Computed values

| Compound | Space group | Case | Functional | Remark | Average volume per atom [Å^3/atom] |
|---|---|---|---|---|---|
| MgMnRu4Ga2 | P4/mmm | - | GAM | doubtful | 14 |
| monoclinic GaInS₂Se | #8 | - | HSE06 hybrid DFT | - | 25 |
| trigonal Se₅SnTeZn₅ | #156 | - | DFT (PBEsol) | - | 24 |
| orthorhombic Cd₂Pb₃S₈Sn₃ | #25 | - | SevenNet-l3i5 (machine-learned potential) | - | 25 |
| Rb2AgTlF6 | C2/m | -1% uniaxial strain along [100] | HSE06 hybrid DFT | - | 19 |
| orthorhombic HgSSe₂Zn₂ | #36 | - | r2SCAN meta-GGA | - | 24 |
| cubic In₇Ti | #225 | - | SevenNet-l3i5 (machine-learned potential) | - | 24 |
| rhombohedral Cu₆F₈Sr | #148 | ε_biax = +0.75% in the (0001) plane | r2SCAN meta-GGA | - | 12 |